Computed values

We ran r2SCAN on an O atom (neighbours Ga at 1.83 Å (which has 4 O), Zn at 2.07 Å (4 O), Zn at 2.07 Å (3 O), In at 2.14 Å (6 O); 3.06 Å from the defect) at an O vacancy (charge +2; the missing O was bonded to 1 In, 1 Ga and 1 Zn; nearest metals Zn at 2.1 Å, In at 2.5 Å, Ga at 3.0 Å, Ga at 3.1 Å and Ga at 3.5 Å) in InGaZnO4 (amorphous, quench rate = 270 K/ps) (remark: such values missed their lab check; a learned potential made the glass; the sign means little, as η is near 1) and found that its ¹⁷O QCC (C_Q) is 2.52 MHz and its electric field gradient asymmetry parameter is 0.95.